We ran transition-state theory on rev-vdW-DF2//r²SCAN+rVV10 on the reaction [C6H5N]H* + MoO2Cl2 → [C6H5N]MoO2Cl* + HCl at a full inhibitor layer of aniline (bound by aniline + OH* → C6H6N* + H2O; 3.4 per nm²) on non-crystalline SiO2 with 4.1 surface OH groups per square nanometer (lateral cell area 1.45 nm², under 10 Pa of gas) (remark: not checked against measurements; one patch of a glass that a learned potential made; the slab has a lower form; with estimated vibrations) and found that its log10 of the net rate per site in s⁻¹, ignoring competing reactions (250 °C) is -13.1, its log10 of the net rate per site in s⁻¹, ignoring competing reactions (400 °C) is -10.3 and its log10 of the net rate per site in s⁻¹, ignoring competing reactions (550 °C) is -8.4.